First-principles data

Compound & Theory & Remark & Adsorption energy of the adatom attached to the step from the lower terrace, free-atom reference (negative = bound) [eV] \\
\hline
isolated Pt adatom at the A-type step (square microfacet) of Rh(111) & r2SCAN+rVV10 & this method missed its lab check on metal adatoms; the slab's magnetism may be an artefact & -6.142 \\
single Sb adatom at a close-packed step of fcc Co(100) & r2SCAN+rVV10 & not checked against measurements & -4.688 \\
a single Co adatom at a close-packed step of Mo(110) & GGA-PBEsol & the same calculation in r2SCAN+rVV10 missed its lab check on metal adatoms; functionals disagree on its spin & -5.671 \\